{"formula": "Li2TaBiO6", "sg": "R3", "xc": "revTPSS", "hole effective mass m_h* harmonically averaged over directions [m₀]": 2.075}
{"formula": "Sr2TaNO3", "sg": "Immm", "case": "at 6 GPa", "xc": "r2SCAN", "hole effective mass m_h* harmonically averaged over directions [m₀]": 0.352}
{"formula": "Ruddlesden–Popper Sr3Ti2O7", "sg": "I4/mmm", "xc": "PBEsol", "hole effective mass m_h* harmonically averaged over directions [m₀]": 1.359}
{"formula": "ordered Mg0.5Cd0.25Zn0.25Se", "sg": "Cm", "xc": "r2SCAN", "hole effective mass m_h* harmonically averaged over directions [m₀]": 0.394}
{"formula": "EuAgTeF", "sg": "P4/nmm", "xc": "r2SCAN", "remark": "doubtful", "hole effective mass m_h* harmonically averaged over directions [m₀]": 3.325}
{"formula": "BaIn2O4", "sg": "R-3m", "xc": "r2SCAN+D3(BJ)", "remark": "doubtful", "hole effective mass m_h* harmonically averaged over directions [m₀]": 2.686}
{"formula": "PbZn2O3", "sg": "Immm", "case": "under 2.5 GPa pressure", "xc": "PBEsol", "remark": "doubtful", "hole effective mass m_h* harmonically averaged over directions [m₀]": 0.855}
{"formula": "KTlO", "sg": "C2/m", "case": "-0.8% uniaxial strain along [100]", "xc": "r2SCAN", "hole effective mass m_h* harmonically averaged over directions [m₀]": 1.588, "strain-induced change in total energy [meV atom⁻¹]": 0.213, "uniaxial stress σ (positive in tension) [GPa]": -0.246}
{"formula": "CO2", "sg": "R-3c", "case": "under 1 GPa pressure", "xc": "rVV10", "remark": "doubtful", "hole effective mass m_h* harmonically averaged over directions [m₀]": 4.141}
{"formula": "Pb3WO6", "sg": "Fm-3m", "case": "under 3 GPa pressure", "xc": "mBJ", "hole effective mass m_h* harmonically averaged over directions [m₀]": 0.321}
{"formula": "NaCaLuH6", "sg": "P-6", "xc": "r2SCAN", "hole effective mass m_h* harmonically averaged over directions [m₀]": 1.601}
{"formula": "CaTaNO2", "sg": "P4/mmm", "xc": "LDA (VWN)", "hole effective mass m_h* harmonically averaged over directions [m₀]": 0.265}
{"formula": "Na2SrSe2", "sg": "P-3m1", "case": "-2% biaxial strain in the (11-20) plane", "xc": "PBEsol+D3(BJ)", "hole effective mass m_h* harmonically averaged over directions [m₀]": 0.673, "strain-induced change in total energy [meV atom⁻¹]": 4.690, "direction-averaged in-plane stress σ_ip (positive for tension) [GPa]": -1.424}
{"formula": "C14H12Br4", "sg": "P-1", "case": "under 0.5 GPa pressure", "xc": "LDA", "remark": "doubtful", "hole effective mass m_h* harmonically averaged over directions [m₀]": 1.855}
{"formula": "C7H5NO5", "sg": "P-1", "case": "(001) biaxial strain, ε_∥ = +1.5%, ε_⊥ = 0", "xc": "rVV10", "remark": "doubtful", "hole effective mass m_h* harmonically averaged over directions [m₀]": 3.738}
{"formula": "Sr3ZrTi2O9", "sg": "Cmmm", "case": "under 6 GPa pressure", "xc": "vdW-DF3-opt1", "hole effective mass m_h* harmonically averaged over directions [m₀]": 1.299}
{"formula": "AgHgPS4", "sg": "I-4", "case": "on the lattice of NaHgPS4", "xc": "r2SCAN", "remark": "doubtful", "hole effective mass m_h* harmonically averaged over directions [m₀]": 0.904}
{"formula": "MgAg2SiS2Se2", "sg": "C2", "xc": "LDA", "remark": "doubtful", "hole effective mass m_h* harmonically averaged over directions [m₀]": 1.089}
{"formula": "Sr5TaSb3O15", "sg": "P3m1", "xc": "BLYP", "hole effective mass m_h* harmonically averaged over directions [m₀]": 1.571}
{"formula": "KBa2O6I", "sg": "Fm-3m", "xc": "PBEsol", "remark": "doubtful", "hole effective mass m_h* harmonically averaged over directions [m₀]": 2.229}
{"formula": "Mg6GeO8", "sg": "Fm-3m", "case": "-1.6% isotropic strain within the (001) plane", "xc": "PBEsol", "hole effective mass m_h* harmonically averaged over directions [m₀]": 1.226, "strain-induced change in total energy [meV atom⁻¹]": 5.104, "direction-averaged in-plane stress σ_ip (positive for tension) [GPa]": -5.095}
{"formula": "K2LiGaF6", "sg": "Fm-3m", "case": "at 2.5 GPa", "xc": "vdW-DF3-opt2", "remark": "doubtful", "hole effective mass m_h* harmonically averaged over directions [m₀]": 2.488}
{"formula": "BAlN2", "sg": "Pca2_1", "case": "(001) biaxial strain, ε_∥ = +3%, ε_⊥ = 0", "xc": "r2SCAN", "hole effective mass m_h* harmonically averaged over directions [m₀]": 0.663, "strain-induced change in total energy [meV atom⁻¹]": 30.04, "direction-averaged in-plane stress σ_ip (positive for tension) [GPa]": 19.59}
{"formula": "SiO2", "sg": "P6_322", "case": "under uniaxial strain of -1% in the [1-100] direction", "xc": "TM", "remark": "doubtful", "hole effective mass m_h* harmonically averaged over directions [m₀]": 1.663}
{"formula": "C10H9BrClNO2", "sg": "P2_1", "xc": "r2SCAN+D3(BJ)", "remark": "doubtful", "hole effective mass m_h* harmonically averaged over directions [m₀]": 4.173}
{"formula": "Sr2ZrSnO6", "sg": "C2/m", "xc": "r2SCAN", "remark": "doubtful", "hole effective mass m_h* harmonically averaged over directions [m₀]": 2.080}
{"formula": "SiC", "sg": "P3m1", "case": "-2% isotropic strain within the (11-20) plane", "xc": "GFN1-xTB (tight binding)", "hole effective mass m_h* harmonically averaged over directions [m₀]": 0.832, "strain-induced change in total energy [meV atom⁻¹]": 13.24, "direction-averaged in-plane stress σ_ip (positive for tension) [GPa]": -9.601, "experimental value": "unstrained SiC (6H, P63mc): hole mass 1 m_e (single overall value)"}
{"formula": "TiSi2O6", "sg": "C2", "case": "+1.2% uniaxial strain along [010]", "xc": "PBEsol", "hole effective mass m_h* harmonically averaged over directions [m₀]": 2.706, "strain-induced change in total energy [meV atom⁻¹]": 0.305, "uniaxial stress σ (positive in tension) [GPa]": 0.586}
{"formula": "C2N2O6Se2", "sg": "C2/c", "xc": "r2SCAN+D3(BJ)", "hole effective mass m_h* harmonically averaged over directions [m₀]": 3.514}
{"formula": "Al2ZnSnN4", "sg": "Pm", "case": "on the lattice of Sc2ZnSnN4", "xc": "mBEEF", "hole effective mass m_h* harmonically averaged over directions [m₀]": 0.512}
{"formula": "C18H14O2Se2", "sg": "P-1", "case": "-0.75% biaxial strain in the (010) plane", "xc": "r2SCAN+D3(BJ)", "remark": "doubtful", "hole effective mass m_h* harmonically averaged over directions [m₀]": 1.329}
{"formula": "H3Se2", "sg": "P1", "case": "under 4 GPa pressure", "xc": "r2SCAN+D3(BJ)", "hole effective mass m_h* harmonically averaged over directions [m₀]": 0.771}